Simulation summary

We ran OFR2 on the silver indium gallium oxide Ag$_{3}$InGa$_{2}$O$_{6}$ (C2/m) and found that its formation energy from the elements is -1.27 eV per atom.
We ran DFT-HSE06 on the La-Ir-Ga compound LaIrGa$_{3}$ (I4mm) and found that its formation energy from the elements is -0.76 eV per atom.